Computed values

C₂CrFeNa₆O₁₄Si₂ [No. 6] by AM05 (remark: not the ground state; doubtful: it includes the strain energy of another functional's geometry) → formation energy -1.92 eV atom⁻¹
AuCu4 [I4/m] by PET-OMat-S (machine-learned potential) → formation energy -0.03 eV atom⁻¹
Ca₂IrPtSn₄ [No. 38] by DFT-PBEsol → formation energy -0.69 eV atom⁻¹
Ag₃Li₃Zn [No. 38] by DFT-PBEsol (remark: doubtful: it relaxed to a cell whose proportions differ from the given one's by over 8%) → formation energy -0.18 eV atom⁻¹
orthorhombic perovskite GaLaO₃ by DFT-PBEsol → formation energy -2.77 eV atom⁻¹
TaV2W3 [P4/mmm] by SevenNet-l3i5 (machine-learned potential) → formation energy -0.16 eV atom⁻¹
BaCaNSbZn [No. 11] by DFT-r2SCAN → formation energy -0.94 eV atom⁻¹
Mg2AlNb6C3 [Cm] by DFT-HSE06 → formation energy -0.49 eV atom⁻¹
ScGa2InO6 [C2/c] by MACE-MPA-0 (machine-learned potential) → formation energy -2.37 eV atom⁻¹
Cs₄SeTe₅ [No. 8] by DFT-r2SCAN → formation energy -0.91 eV atom⁻¹
Ag₂GaSr₂ [No. 15] by SOGGA (remark: doubtful: it includes the strain energy of another functional's geometry) → formation energy -0.28 eV atom⁻¹
Sn₂Ta [No. 70] by PET-OMAD-S (machine-learned potential) → formation energy -0.09 eV atom⁻¹
Ga4S3Te3 [Cm] by rVV10 → formation energy -0.37 eV atom⁻¹
K3NbO2SeS [Cm] by SCAN (remark: doubtful: it includes the strain energy of another functional's geometry) → formation energy -1.94 eV atom⁻¹
Ge₂Mg₂S₃Te [No. 8] by DFT (LDA) (remark: doubtful: it includes the strain energy of another functional's geometry) → formation energy -0.77 eV atom⁻¹
B₃NbSc [No. 63] by DFT-HSE06 (remark: doubtful: it includes the strain energy of another functional's geometry) → formation energy -0.90 eV atom⁻¹
BrHK₂S [No. 11] by DFT-PBEsol → formation energy -1.22 eV atom⁻¹
CoGe₄Ir₂ [No. 12] by DFT-HSE06 (remark: doubtful: it includes the strain energy of another functional's geometry) → formation energy -0.24 eV atom⁻¹
Hf2GaC [P63/mmc] by DFT-r2SCAN → formation energy -0.87 eV atom⁻¹
Al₆CoCu₃Ni₂ [No. 65] by MACE-MPA-0 (machine-learned potential) → formation energy -0.43 eV atom⁻¹
IrPt3Ni3 [R-3] by DFT-HSE06 (remark: doubtful: it includes the strain energy of another functional's geometry) → formation energy -0.18 eV atom⁻¹
Mg9InGa2 [P4/mmm] by DFT-r2SCAN → formation energy -0.08 eV atom⁻¹
C₂Cr₄GeLa₂Si₃ [No. 107] by DFT-HSE06 (remark: doubtful: it includes the strain energy of another functional's geometry) → formation energy -0.25 eV atom⁻¹
AlCo₂NiPt₂ [No. 12] by MS-B86bl (remark: doubtful: it includes the strain energy of another functional's geometry) → formation energy -0.36 eV atom⁻¹